First-principles data

## HN(CH3)2 adsorbed on Al-terminated Ni2Al3(10-11)
rev-vdW-DF2 results
remark: this method missed its lab check on binding energies
harmonic ΔG_ads at 200 °C, 10 Pa: -0.04 eV
harmonic ΔG_ads at 300 °C, 10 Pa: 0.22 eV
harmonic ΔG_ads at 400 °C, 10 Pa: 0.47 eV

## Ge(100)-(2×1), with one SH and one H on each dimer, and every SH on the same side of the row, band of the bend of SH bonded to Ge (3 modes per cell) at the reacting site before the step S-H* + Hf(NMe2)4 → S-Hf(NMe2)3* + HNMe2, 1.3 nm² cell
r²SCAN+rVV10 results
intensity-weighted average harmonic wavenumber: 726 cm⁻¹
harmonic frequency ω of the deuterated analog (D for H): 527 cm⁻¹